DFT (PBEsol) run on Σ35 (513)[11-2] symmetric tilt grain boundary in fcc Cu, pulled along its normal at 0 K with the lateral lattice held, 40-site bicrystal 4.4 Å across at its narrowest with boundaries 12 Å apart, 450 eV cutoff, strain counted from the clean bicrystal's length, tension positive (remark: not fully relaxed) finished: normal stress σ at a strain of 23.25% = 13.3 GPa, normal stress σ at a strain of 24% = 13.7 GPa, normal stress σ at a strain of 27% = 13.4 GPa
HSE06-D3(BJ)//r2SCAN+rVV10 run on clean GaN(0001) with N adatoms, strained by −3.0% in its plane, reaction 2 N (adatoms) → N2(g) (desorption of a group V dimer) at two adatoms in neighbouring hollows (bare N and bare N), not counting the cost of moving one adatom there from the 2×2 pattern, 0.99 nm² cell (remark: not checked against measurements) finished: reaction energy to the separated products = 0.31 eV
HSE06 ΔSCF on r2SCAN geometries run on amorphous In-Ga-Zn-O (In:Ga:Zn = 1:2:1), nearest metal to an H on metal at an O vacancy holding two H (charge +2) (remark: not checked against measurements; a learned potential made the glass; some sites include a lasting rearrangement of the glass) finished: 1σ of the Ga 2p CLS (N = 4 sites with Ga as that atom) = 0.18 eV
PBE0-D3(BJ)//ωB97X-D3(BJ) run on the gas-phase abstraction SiH2Cl2 + GeH3 → SiH2Cl + GeH3Cl (remark: the same calculation in ωB97M-V missed its lab check on activation energies) finished: enthalpy of activation at 298 K (doublet pathway, from separated reactants) = 73.2 kJ/mol
ωB97X-D3(BJ) (ωB97X-V for some structures) run on gas-phase oxidative addition Ru(cymene) + H2S → RuH(cymene)(SH), cymene: p-cymene (remark: spin-contaminated) finished: activation entropy at 298 K and 1 bar relative to the separated reactants on the singlet surface = -151.6 J/(mol K), zero-point energy of the singlet transition state relative to the separated reactants = 4.3 kJ/mol
ωB97M-V/SMD//B3LYP-D4 run on cleavage of the Si–N bond of the silicon nitride cluster model Si(NH2)(OH)2-NH2 by H3PO4 in aqueous solution, 3 further explicit waters, etchant at 1 mol/L, associative path (remark: this method missed its lab check; in ωB97M-V/SMD it lies below a neighboring minimum, so is no barrier from that side) finished: G(TS2) − G(separated reactants) for H transfer at 25 °C = -25.1 kJ/mol
hybrid DFT (HSE06) run on wurtzite AlN [P63mc], Os on Al's site, charge +3, spin 1, about C3v symmetry, nucleus: N with 1 Os at 1.90 Å and 3 Al at 2.01 Å, 1.9 Å from the atom with the most spin finished: ¹⁴N HFC principal value A_ii (lowest in magnitude) = 3.51 MHz, principal component of A(¹⁴N) with the second-largest magnitude = 3.51 MHz, largest-magnitude principal component of the nitrogen-14 hyperfine interaction = -4.93 MHz, core polarisation term of the ¹⁴N isotropic HFCC = -4.34 MHz
optB88-vdW//rev-vdW-DF2 run on Ti(CH3)Cl3* dissociation to TiCl3* and CH3* on the Al-terminated Al3Ti(110) surface at a precoverage of 17.9 Ti nm⁻², 1.4 nm² cell (remark: the same calculation in rev-vdW-DF2 missed its lab check on clean surfaces' barriers; the saddle has no imaginary mode on a rigid slab; the surface itself rearranges; the clean surface was searched harder than the layer) finished: ΔE_TS relative to the clean surface (gas-phase reference for both) = -4.46 eV